Computed values

Task: estimate the HSE06 on r²SCAN geometries result for an O atom (bonded to 2 In, 1 Ga and 1 Zn; 3.46 Å from the defect) at interstitial H (charge +1; as a hydroxyl; nearest metals Ga at 2.5 Å, Zn at 2.6 Å, Zn at 2.7 Å, In at 2.7 Å and Zn at 3.1 Å) in amorphous InGaZnO4 (a-InGaZnO4) (remark: such values missed their lab check; a learned potential made the glass).
Answer: electric quadrupole coupling constant C_Q of the O-17 nucleus 3.86 MHz